First-principles data

Pb3CdSe2Te2 (#160) / r²SCAN+rVV10 (remark: doubtful: it includes the strain energy of another functional's geometry) / formation energy per atom -0.6 eV per atom
Ni2CoWSi5 (#44) / PBEsol / formation energy per atom -0.3 eV per atom
ScNbCo4 (F-43m) / HSE06 (remark: doubtful: it includes the strain energy of another functional's geometry) / formation energy per atom 0.3 eV per atom
In6P2AsSb3 (#156) / r²SCAN / formation energy per atom -0.2 eV per atom
Mn5Ta4Ti (#123) / r²SCAN-L / formation energy per atom -0.3 eV per atom
Hg4Se2STe (#121) / PET-OMat-S (machine-learned potential) / formation energy per atom -0.2 eV per atom
In5GaAs3Sb3 (Pmm2) / PBEsol / formation energy per atom -0.1 eV per atom
Sc2Bi2BaSe7 (#155) / SevenNet-l3i5 (machine-learned potential) / formation energy per atom -1.0 eV per atom